zinc-blende indium phosphide, carriers: electrons; PBEsol, with HSE06's band energies; μ_e (best axis, full e–ph matrix elements) 4900 cm2/V·s; weighted electron mobility μ(m*_DOS/m_e)^(3/2) 120 cm2/V·s; electron transport relaxation time τ_e 260 fs; magnitude of the Seebeck coefficient at an electron concentration of 10¹⁸ cm⁻³ in that model 150 uV/K; acoustic phonon contribution to electron resistivity (to the nearest 5%) 0.00 %; conduction-band density-of-states mass from the HSE06 band structure 0.09 m0